First-principles data

Crystal & Symmetry & System & Theory & Remark & Result \\
\hline
Ge2Bi2S2Te3 & Cm & - & r2SCAN & - & hole effective mass m_h* harmonically averaged over directions 0.479 m_0 \\
rhombohedral ordered Mg0.4Zn0.6Se0.4Te0.6 & #160 & - & PBEsol & - & hole effective mass m_h* harmonically averaged over directions 0.287 m_0 \\
GeCrTe3 & - & freestanding sheet, under an in-plane biaxial strain of +2.4% & TPSS & - & hole effective mass m_h* harmonically averaged over directions 0.253 m_0; max. atomic spin moment m_s 3.151 μ_B; strain-induced change in total energy 10.15 meV/atom; average in-plane stress (tensile positive) 1.586 N/m \\
trigonal ordered Ga0.5Al0.5N & #156 & -1.2% isotropic strain within the (0001) plane & PBE & - & hole effective mass m_h* harmonically averaged over directions 0.668 m_0; strain-induced change in total energy 4.523 meV/atom; direction-averaged in-plane stress σ_ip (positive for tension) -5.363 GPa \\
monoclinic Cd2MnTe3 & #8 & +1% [010] uniaxial strain & LDA & doubtful & hole effective mass m_h* harmonically averaged over directions 0.290 m_0 \\
In2Ga5AlN8 & P3m1 & +1.6% biaxial strain in the (0001) plane & PBE & - & hole effective mass m_h* harmonically averaged over directions 0.531 m_0; strain-induced change in total energy 6.408 meV/atom; direction-averaged in-plane stress σ_ip (positive for tension) 5.025 GPa \\
LiZnP & F-43m & - & PBE & - & hole effective mass m_h* harmonically averaged over directions 0.222 m_0 \\
MgLu2O4 & I4/mmm & - & LDA & doubtful & hole effective mass m_h* harmonically averaged over directions 1.293 m_0 \\
monoclinic ordered W0.5Mo0.5SSe & #6 & - & LDA & - & hole effective mass m_h* harmonically averaged over directions 0.756 m_0 \\
trigonal Ge2SbScTe5 & #156 & - & LDA & doubtful: the gap is so narrow that the bands may be inverted & hole effective mass m_h* harmonically averaged over directions 0.079 m_0 \\
ordered MoSe0.5S1.5 & - & freestanding sheet & LDA & - & hole effective mass m_h* harmonically averaged over directions 0.605 m_0 \\
cubic ordered Ba0.5Sr0.5Hf0.5Zr0.5O3 & #216 & - & LAK & - & hole effective mass m_h* harmonically averaged over directions 1.304 m_0 \\
tetragonal CsNaHI & #99 & - & revPBE & doubtful & hole effective mass m_h* harmonically averaged over directions 2.454 m_0 \\
tetragonal ScGaAlN3 & #107 & - & PBE & - & hole effective mass m_h* harmonically averaged over directions 0.327 m_0 \\
orthorhombic ordered Ga0.125Sc0.875N & #25 & - & PBEsol & - & hole effective mass m_h* harmonically averaged over directions 2.275 m_0 \\
tetragonal ordered In0.5Al0.5N & #115 & - & LDA & - & hole effective mass m_h* harmonically averaged over directions 0.353 m_0 \\
monoclinic In2GeSiO7 & #8 & +2.4% isotropic strain within the (010) plane & SCAN & doubtful & hole effective mass m_h* harmonically averaged over directions 2.574 m_0 \\
monoclinic Y3Sc2InN6 & #10 & -0.75% [100] uniaxial strain & PW91 & - & hole effective mass m_h* harmonically averaged over directions 0.482 m_0 \\
cubic trilithium bismuthide & - & -1.2% isotropic strain within the (001) plane & PBE & - & hole effective mass m_h* harmonically averaged over directions 0.215 m_0; strain-induced change in total energy 0.620 meV/atom; direction-averaged in-plane stress σ_ip (positive for tension) -0.431 GPa \\
tetragonal Mg3F2Br4 & #139 & biaxially strained by +2.4% in the (001) plane, cell otherwise fixed & PBEsol & - & hole effective mass m_h* harmonically averaged over directions 1.389 m_0; strain-induced change in total energy 5.081 meV/atom; direction-averaged in-plane stress σ_ip (positive for tension) 1.347 GPa \\
CdAlS2Cl & P2/m & at 1.5 GPa & PBEsol+D3(BJ) & - & hole effective mass m_h* harmonically averaged over directions 0.888 m_0 \\
tetragonal LaLuAl2O6 & #121 & +1.2% [001] uniaxial strain & PBE & - & hole effective mass m_h* harmonically averaged over directions 0.982 m_0; strain-induced change in total energy 1.226 meV/atom; uniaxial stress σ (positive in tension) 3.210 GPa \\
orthorhombic In2GaSb3 & #44 & - & r2SCAN & - & hole effective mass m_h* harmonically averaged over directions 0.053 m_0 \\
CsLuS2O8 & C2/m & +1.5% biaxial strain in the (100) plane, other dimensions held & PBE & doubtful & hole effective mass m_h* harmonically averaged over directions 4.029 m_0 \\